Simulation summary

Formula & Symmetry & System & Theory & Remark & Ionisation energy by DD-RSH-CAM [eV] & Electron affinity by DD-RSH-CAM [eV] \\
\hline
As2S3 & P21/c & (010) surface & DD-RSH-CAM, as a correction to r2SCAN+rVV10 & - & 6.21 & 3.52 \\
Ac2S3 & I-42d & (001) surface & DD-RSH-CAM, as a correction to r2SCAN & - & 5.30 & 1.78 \\
Cs7MgTe5F23 & P-1 & (010) surface & DD-RSH-CAM, as a correction to r2SCAN+rVV10 & from the mean of two faces 1.5 eV apart & 5.65 & 0.72 \\